## Ca3SiO5 in P63mc
DD-RSH-CAM results
theoretical E_gap: 6.2 eV

## hexagonal CoIn8 in P-62m
r2SCAN results
incompressibility: 48 GPa

## trigonal YF3 in P-3c1
r2SCAN results
κph,a (300 K, r2SCAN BTE): 2.03 W/mK
κL along b at 300 K (r2SCAN, phonon BTE): 2.03 W/mK
lattice contribution to the c-axis thermal conductivity at 300 K from Boltzmann transport theory at the r2SCAN level: 2.03 W/mK
Λ50 at 300 K (phonon BTE, r2SCAN): 6.3 nm
direction-averaged phonon thermal conductivity of the isotopically pure crystal at 300 K from the Boltzmann transport equation with r2SCAN: 2.03 W/mK
fractional four-phonon contribution to the inverse lifetime of heat-carrying phonons at 300 K from Boltzmann transport theory at the r2SCAN level: 13.1 %

## MgSnAsP in I212121
r2SCAN's bands fitted to HSE06's (with spin-orbit coupling) results
E_CBM − E_VBM of the bands used (HSE06+SOC): 1.70 eV

## orthorhombic ScInS3 in Cmc21
HSE06 results
theoretical direct band gap: 2.74 eV

## TaNbO4 in I41md, (110) surface
r2SCAN results
specific surface energy: 1.1 J m⁻²

## tetragonal Ga4SnSb2Se in I-42m
Boltzmann equation in r2SCAN+rVV10 results
ratio of κL in the most conductive direction to that in the least conductive at 300 K (Boltzmann transport, r²SCAN): 1.21
lattice thermal conductivity along the least conductive direction at 300 K (BTE, r2SCAN): 9.62 W/mK
mean phonon Γ/ω (r2SCAN+vdW, 300 K): 0.8 %
average lattice thermal conductivity at 300 K from the Boltzmann transport equation with r2SCAN: 10.98 W/mK

## tetragonal CdGa2S4 in I-4
HSE06+D3 results
theoretical E_gap: 3.4 eV
observed: band gap = 3.44 eV (defect chalcopyrite, 298 K)

## rhombohedral Bi3ScO6 in R-3
r2SCAN+rVV10 results
formation enthalpy: -1.9 eV atom⁻¹

## orthorhombic Ti2Sn3O10 in Cmm2
r2SCAN+rVV10 results
energy separation to the next conduction band at the CBM: 0.36 eV
smallest energy separation to the next band among states near the valence band maximum: 0.14 eV
mh* along the lightest direction: 1.65 m₀
mh* along the heaviest direction: 9.88 m₀
absolute VBM offset between spin channels: 0.00 eV
energy separation between the highest and second-highest valence bands at the VBM k-point: 0.29 eV

## fluorite-type CoSi2
PBEsol results
calculated density: 5.10 g cm⁻³
ΔE vs. competing phases: -93 meV/atom
DOS at the Fermi level: 0.33 per eV per atom
observed: density = 4.9 g/cm³ (300 K)

## trigonal CaCd2As2 in P-3m1
r2SCAN results
r2SCAN Boltzmann-transport lattice thermal conductivity κl along the best-conducting direction at 300 K: 2.54 W/mK
κL(isotopically pure)/κL(natural) − 1 (r2SCAN, 300 K): 0.57 %

## Nb2AlC MAX phase in P63/mmc
r2SCAN results
r2SCAN electron-phonon resistivity at 300 K in the lowest-resistivity direction, including any SOC correction: 11.89 μΩ-cm

## monoclinic Sc2OI3 in C2/m
r2SCAN+rVV10 with the gap of HSE06, with independent particles results
extinction coefficient k of the film at 193 nm: 1.33
n (film, λ = 193 nm): 2.13

## (20-21)-oriented hexagonal Cd(OH)Br surface in P63mc
r2SCAN+rVV10 results
specific surface energy: 0.4 J m⁻²

## tetragonal Sc10Al4O3 in I4/mmm
r2SCAN results
formation enthalpy: -1.4 eV atom⁻¹

## monoclinic H10B2N2 in Pc
HSE06 results
theoretical E_gap: 7.5 eV

## tetragonal LiSc4Ni3 in I4/mmm
r2SCAN results
volume per atom: 16 Å³/atom

## cubic HoTl in Pm-3m
r2SCAN results
formation enthalpy: -0.4 eV atom⁻¹

## (001)-oriented tetragonal Zr4Al2S surface in I-42d
r2SCAN results
specific surface energy: 1.5 J m⁻²

## tetragonal AgBe2GaTe4 in I-42m
r2SCAN's bands fitted to HSE06's (with spin-orbit coupling) results
E_CBM − E_VBM of the bands used (HSE06+SOC): 1.40 eV

## ferrous pseudobrookite (FeTi2O5)
r2SCAN+U results
total magnetic moment per atom: 0.0 Bohr magnetons per atom

## monoclinic BaBi2O4 in C2/m
HSE06, with r2SCAN's spin-orbit correction results
theoretical band gap energy Eg of the photodiode material: 3.91 eV

## PbYCuS3 in Pnma, element: Pb
a learned potential, harmonic, on a structure that the potential relaxed and DFT didn't results
lowest Γ-point optical phonon frequency from a machine-learned potential (negative if imaginary): 13 cm^-1
ML-potential frequency of the top Gamma-point phonon excluding the LO shift: 312 cm^-1
phonon ω_min over cell-doubling q (ML potential, < 0 if imaginary): 14 cm^-1
frequency of the most unstable phonon mode with a machine-learned interatomic potential (negative, or 0 if all modes are stable): 0 cm^-1
highest phonon wavenumber calculated with a machine-learning force field: 323 cm^-1
⟨ωph⟩ (ML potential): 168 cm^-1